BiCu15CdZn8Ge7S32 in P1 / r2SCANh / calculated band gap: 1.35 eV
MgAl4As4Te in Cmc21 / r2SCAN+rVV10 / total magnetic moment per atom: 0.00 μB/atom
CuNbSe2 in P63mc / r2SCAN+rVV10 / total magnetic moment per atom: 0.00 μB/atom
Ge7Si3O20 in Cmmm / HSE06 / calculated band gap: 4.60 eV
Ta₄RePt₂ intermetallic in P2₁/m, (10-1)-oriented surface / r²SCAN / E_surf: 2.46 J m-2
Sn₂(AsO₄)(PO₄)(OH)₂·2H₂O in P1 / r²SCAN / E_f: -1.51 eV per atom
cesium palladium tin telluride CsPd₅SnTe₂ in P4/mmm / a learned potential, on a structure that the potential relaxed and DFT didn't / MLIP-relaxed volume (no DFT relaxation): 22.37 Å3/atom / MLIP formation energy (MLIP-relaxed structure, no DFT relaxation): -0.645 eV per atom / MLP-predicted formation energy with respect to competing phases for a structure relaxed by the MLP only, without DFT: 1 meV atom⁻¹
Al₄LiFrSb₂Te₄ in P1 / HSE06 / calculated band gap: 1.81 eV
Tl6Si2O7 in P-3 / r²SCAN / ρ: 7.11 g/cm^3 / energy above the lowest-energy combination of other phases: -67 meV atom⁻¹ / atomization energy per atom: 4.48 eV per atom
Sc₂Au₂InSn intermetallic in P-4m2 / r²SCAN / V/N: 22.7 Å3/atom
vanadium manganese cobalt silicide V₄Mn₂CoSi in R-3m / r²SCAN / bulk modulus B_0: 117 GPa
Ga₂HgSe₂S₂ in P-4m2 / r2SCAN+rVV10 / total magnetic moment per atom: 0.00 μB/atom
rubidium niobium oxide RbNb₅O₁₃ in Immm / r²SCAN / Wulff-averaged surface energy: 0.51 J m-2 / proportion of the equilibrium particle surface occupied by the dominant facet type: 49 % / Wulff shape flatness: 2.76 / elongation of the equilibrium morphology: 1.12 / Wadell sphericity of the Wulff polyhedron: 0.74 / formation energy of a 5 nm nanoparticle: -2.773 eV per atom
Zr2Co2Ga3Al7 in Cmm2, (100) surface, no spin / r²SCAN / E_surf: 1.63 J m-2
Na6HgTe3 in I4/mmm / r2SCAN+rVV10 / total magnetic moment per atom: 0.00 μB/atom
Mn4NiBi4 in P-1 / r²SCAN / V/N: 22.4 Å3/atom